Calculated properties

| compound | space group | case | theory | remark | result |
|---|---|---|---|---|---|
| Cs2SeN2 | R-3m | - | MACE-MPA-0 (machine-learned potential) | doubtful: it relaxed to a cell whose proportions differ from the given one's by over 8% | GH 4.76 GPa; VRH Young's modulus 12.89 GPa; C11 26.09 GPa; C12 14.32 GPa; C13 10.60 GPa; C33 15.55 GPa |
| tetragonal Rb3CsTe2 | P-4m2 | - | HSEsol | - | θD from elastic constants 111.3 K |
| Sc2GaN3 | I4/mmm | +1% biaxial strain in the (001) plane | HSE06 | - | calculated VBM–CBM gap 1.52 eV |
| monoclinic Hg6SSe2Te3 | Pm | - | r2SCAN | - | ρ_calc 7.743 g/cm3; average nearest-neighbor distance 2.681 Å; length of lattice vector a 7.740 Å; b 4.489 Å; cell parameter along the c axis 10.96 Å; β (conventional cell) 90.39 ° |
| hexagonal GaZr3 | P63/mmc | - | r2SCAN | - | mean density of states in a window of roughly ±0.2 eV centred on EF 0.825 states/eV per atom |
| trigonal Ge6SiC | P3m1 | (0001) plane strained biaxially by +1.5%, remaining dimensions unchanged | r2SCAN | - | average nearest-neighbor distance 2.283 Å; minimum distance from Si to its nearest neighbors 2.380 Å; longest Si–neighbour distance in the first coordination sphere 2.398 Å |
| monoclinic AlLaSeS | Pm | under biaxial strain of +1.6% in the (001) plane | PBEsol | - | lowest q = 0 optical phonon frequency ν_opt (minus sign if imaginary) 112.4 cm⁻¹ |
| GaCl2Br | C2/m | at 6 GPa | LDA | - | V/N 22.4 Å³/atom |